{"formula": "Al3Ni2Ta", "sg": "P4/mmm", "case": "neutral Al self-interstitial (Al_i), 24-atom supercell, elemental reference states", "xc": "HSE06", "remark": "doubtful: it includes the strain energy of another functional's geometry", "ΔEf [eV]": 5.4}